First-principles data

trigonal Ga2Mg2S5 (space group P-3m1, trigonal), free-standing 2D crystal, 1L by rVV10 -> effective mass of electrons 0.19 m_0
tetragonal Al2S2Te (space group I41md, tetragonal) by WC -> effective mass of electrons 0.51 m_0
triclinic CdMg3N8Ti4 (space group P1, triclinic) by r²SCAN -> effective mass of electrons 1.23 m_0
tetragonal CsHgNaTe2 (space group I-4m2, tetragonal) by HSE06 -> effective mass of electrons 0.15 m_0
monoclinic BiInSb2Se6 (space group Cm, monoclinic) by rVV10 -> effective mass of electrons 0.23 m_0
monoclinic BrClZr (space group P21/m, monoclinic), free-standing 2D crystal, 1L by HSE06+D3 (remark: doubtful) -> effective mass of electrons 0.55 m_0
rhombohedral H3LiMg (space group R-3, rhombohedral) by r²SCAN -> effective mass of electrons 0.52 m_0
orthorhombic O2SnSr (space group Pmmn, orthorhombic) by LDA (remark: doubtful) -> effective mass of electrons 0.77 m_0